Within DD-PBE0 on HSE06 geometries, interstitial Ta in monoclinic HfO2 (P21/c) (charge +2, spin 1/2, about C1 symmetry, nucleus: Hf with 7 O at 2.05 to 2.25 Å, 3.83 Å from the atom with the most spin) (remark: hardly checked against measurements for such a metal; the isotropic part lacks core polarization) is found to have an isotropic ¹⁷⁷Hf hyperfine coupling a of 7.49 MHz and an axial ¹⁷⁷Hf hyperfine coupling b (A∥ = a + 2b) of 0.42 MHz.
Within rev-vdW-DF2, the band of the bend of AsH bonded to As and two Ga (the higher in wavenumber of 2 such; 4 modes per cell) on GaAs(100)-(2×2), ending in As dimers with one H each (1.3 nm² cell) (remark: not checked against measurements) is found to have an infrared intensity (per cell, field normal to the surface) of 0.4 km/mol.
Within r2SCAN+rVV10, one Ar atom in borophosphosilicate glass with three B and two P to 14 Si (modelled as Si28B6P4O75) (at one cell's bottleneck, in a ring of 7 Si, 1 B and 8 O atoms, centred 1.64 Å from the nearest atom of the undisturbed glass, closest contact Ar to B 2.52 Å) (remark: not checked against measurements; the glass is a bond-switching model) is found to have a barrier to permeation (highest point of the easiest path through the glass, relative to the free gas) of 1.60 eV, a barrier to diffusion (highest point of the easiest path through the glass, relative to the lowest site) of 1.84 eV and a zero-point correction to the barrier to permeation of 0.02 eV.
Within r2SCAN+rVV10, O3 adsorbed on bare Ir(111) (coverage 0.98 per nm², intact) (remark: at best metastable, as a reacted form is lower in r2SCAN+rVV10) is found to have a deformation energy of the surface of 0.15 eV, a deformation energy of the adsorbate of 1.47 eV, an interaction energy of the deformed adsorbate and surface of -4.53 eV, a nonlocal dispersion term of the adsorption energy of -0.29 eV, a zero-point energy change on adsorption of 0.01 eV and a highest harmonic wavenumber of the adsorbate of 723 cm-1.